SnGe (space group Imm2), +1.2% uniaxial strain along [010] / revPBE / near-Fermi-level density of states (DOS, window half-width ≈ 0.2 eV) 0.101 states/eV per atom / strain energy E_s 1.170 meV/atom / σ (uniaxial, tension positive) 0.807 GPa
GaYN₂ (space group P4̄m2) / r2SCAN / cell volume per atom 14.6 Å^3/atom
NaBaZrBiO₆ (space group P4/nmm) / MACE-MPA-0+D3(BJ) (machine-learned potential) / cell volume per atom 14.9 Å^3/atom
Nb2W2As3P5 (space group Cm), -2% uniaxial strain along [010] / r2SCAN / a 8.892 Å / unit-cell parameter b 3.213 Å / c-axis length 13.54 Å / mass density 8.057 g/cm³ / mean NN distance 2.473 Å / minimum first-shell coordination distance d_min of W 2.483 Å